Computed values

We ran r²SCAN+rVV10 on the reaction Cu(acac)2 → Cu(acac)* + acac* (dissociative adsorption) on clean Al(111) (1.10 nm² simulation cell) and found that its change in the product's energy relative to the separated reactants on including ZPE is -0.03 eV.
When the protolytic equilibrium [Ta(H₃SiO₄)₂(OH)₃(H₂O)] ⇌ [Ta(H₃SiO₄)₂(OH)₄]⁻ + H⁺ in aqueous medium (ligand, in any protonation state: silicate) is calculated with LC-ωPBE-D3(BJ)/SMD//B3LYP-D4 with no outer waters and a literature proton hydration energy (remark: the same calculation in ωB97M-V/SMD missed its lab check; the method's mean absolute error on like measurements is 4.1 log units), the pKa value at 25 °C is 3.9.
We ran HISS + transition-state theory with r²SCAN prefactors on missing oxygen atom in amorphous In-Ga oxide with an In-to-Ga atomic ratio of 1:2 (simulation cell of 180 atoms, sample ID 6) (remark: a learned potential made the glass; not checked against measurements; corrected for the glass's own relaxation) and found that its lg(D0 / cm² s⁻¹), charge state +2, Arrhenius fit over 100–400 °C is -0.5.
We ran PBEsol ΔSCF on r²SCAN+rVV10 geometries on a Si atom (in Cl5Si2; bonded to 3 Cl and Si) of the adsorbed product of the step O-H* + Si2Cl6 → O-Si(SiCl3)Cl2* + HCl (SiCl3 = trichlorosilyl) on Si0.5Ge0.5(100), with OH on each dimer's Si and H on its Ge, on alternate sides of the row (coverage 0.82 per nm²) (remark: its lab check passed, but had no case like this; one random arrangement of the alloy; the product may have lower forms) and found that its Si 2p3/2 core-level binding energy (CLBE, from the surface's pre-adsorption vacuum level, aligned to one measured peak) is 107.59 eV and its Si 2p3/2 BE shift from the substrate signal is 3.83 eV.
We ran r²SCAN with HSE06 band edges on interstitial Ar in HfSiO4 in I41/amd (remark: the carriers may be the host's own; a lower state may be missing; the host's gap may be too narrow; the carriers probably lie mostly on the host's atoms) and found that its ε(0/2−) − Ev is 5.87 eV and its Ec − ε(0/2−) is 1.38 eV.
We ran DD-r²SCAN on a substitutional vanadium impurity at the Al site in α-alumina in R3̄c, no. 167 (total magnetic moment 1 μB for q = +1 and 2 μB for q = 0) (remark: such values missed their lab check) and found that its E(q = +1, Req of q = 0) − E(q = +1, Req of q = +1) is 1.27 eV, its Huang–Rhys factor in charge state +1, starting from the geometry of charge state 0 is 15, its ħω_eff, charge state q = +1, along the +1/0 configuration coordinate is 79 meV, its E(q = 0, Req of q = +1) − E(q = 0, Req of q = 0) is 1.38 eV, its Huang–Rhys factor in charge state 0, starting from the geometry of charge state +1 is 16 and its ħω_eff, charge state q = 0, along the +1/0 configuration coordinate is 78 meV.
When an N atom (in C9H24N3Zr; bonded to 2 C and Zr; one of 2 alike) of the adsorbed product of the step O-H* + Zr(NEtMe)4 → O-Zr(NEtMe)3* + HNEtMe on hydroxylated monoclinic ZrO2(001), with 7.5 bridging OH per nm² (coverage 0.93 per nm²) is calculated with r²SCAN ΔSCF on r²SCAN+rVV10 geometries (remark: its lab check passed, but had no case like this; the product may have lower forms), the N 1s core-level binding energy (CLBE, from the surface's pre-adsorption vacuum level, aligned to one measured peak) is 402.29 eV.
When a substitutional C impurity at the O site paired with a substitutional Ti impurity at the Hf site in ordered Hf₀.₅Zr₀.₅O₂ in Pc, no. 7 (polar orthorhombic phase, Hf and Zr in alternate (001) planes, charge +1, spin 1/2, on the O site with 2 Hf and 1 Zr at a mean 2.11 Å, about C1 symmetry, nucleus: Zr with 6 O at 2.03 to 2.28 Å and 1 C at 2.59 Å, 2.59 Å from the atom with the most spin) is calculated with DFT-HSE06 (remark: this charge is never the stable one), the net unpaired spin inside the atomic Voronoi polyhedron is 0.087 electrons, the s-orbital spin population in the atom's PAW sphere is 0.015 electrons, the local p-channel spin population (PAW-sphere projection) is 0.005 electrons, the d-projected spin magnetization within the atom's PAW sphere is 0.045 electrons and the Nf↑ − Nf↓ in the atom's PAW sphere is 0.001 electrons.